First-principles data

r²SCAN+rVV10 predicts that C₈H₂₀Cl₄N₂Pb (P2₁/c) has a calculated spin-orbit-corrected direct band-gap energy of 2.59 eV.

r²SCAN+rVV10 gives Ga₂HfCl₆ (P3̄1m) a calculated spin-orbit-corrected direct band-gap energy of 3.06 eV.

r²SCAN+rVV10 predicts that Cs3Y3HfS8 (R-3m) has a calculated spin-orbit-corrected direct band-gap energy of 2.17 eV.

r²SCAN+rVV10 predicts that C3H6BiI2NS2 (C2/c) has a calculated spin-orbit-corrected direct band-gap energy of 2.18 eV.

r²SCAN+rVV10 gives YPaSe₄ (C2/m) a calculated spin-orbit-corrected direct band-gap energy of 1.07 eV.

r²SCAN gives FeRuTe₄ (P2/m) a calculated spin-orbit-corrected direct band-gap energy of 1.05 eV.

r²SCAN+rVV10 predicts that Rb₂Na₃InI₆ (C2/m) has a calculated spin-orbit-corrected direct band-gap energy of 3.08 eV.

r²SCAN+rVV10 predicts that KNaZnTe2 (C2/c) has a calculated spin-orbit-corrected direct band-gap energy of 2.16 eV.

r²SCAN+rVV10 predicts that ordered In₀.₅Al₀.₅Te (I4̄2d) has a calculated spin-orbit-corrected direct band-gap energy of 1.57 eV.

r²SCAN+rVV10 predicts that Rb₂TlAlCl₆ (P2₁/c) has a calculated spin-orbit-corrected direct band-gap energy of 4.32 eV.

r²SCAN+rVV10 gives SrCaSnCl₆ (P4₂nm) a calculated spin-orbit-corrected direct band-gap energy of 3.99 eV.

r²SCAN+rVV10 predicts that AlSb3Se6 (P21/m) has a calculated spin-orbit-corrected direct band-gap energy of 0.93 eV.